Computed values

At the PBEsol on rescaled r²SCAN geometries level, N at a vacancy trap on the Si sublattice of TaSi2 (space group #180) (1 Si and 2 Ta around the nitrogen atom) (remark: not checked against measurements) shows a binding energy of interstitial N to the vacancy (positive if they attract, without zero-point energy) of 1.33 eV and a binding energy of interstitial N to the vacancy (positive if they attract, with zero-point energy from r2SCAN) of 1.35 eV.